- Pd₄GeHf [#187]: DFT (PBE) density of states within about 0.2 eV of the Fermi energy 0.584 states/eV per atom
- T′-La2CuO4 [I4/mmm]: LAK (remark: doubtful) density of states within about 0.2 eV of the Fermi energy 0.104 states/eV per atom
- fluorite-type nickel disilicide, uniaxial strain ∥ [110]: -3%, transverse dimensions constant: DFT (PBEsol) density of states within about 0.2 eV of the Fermi energy 0.298 states/eV per atom, ⟨vF⟩ 6.236 10⁵ m/s, strain-induced change in total energy 9.851 meV/atom, uniaxial stress (+ tensile, − compressive) -8.433 GPa
- HfPtGe [#189], under 2 GPa pressure: AM05 density of states within about 0.2 eV of the Fermi energy 0.338 states/eV per atom